First-principles data

r2SCAN+SOC predicts that intermetallic RuOs<sub>2</sub>Pd<sub>4</sub> (C2/m, No. 12) (remark: doubtful: it includes the strain energy of another functional's geometry) has an energy of mixing from Os3Pd4 and Ru3Pd4 in the C2/m structure of -3.587 meV/atom.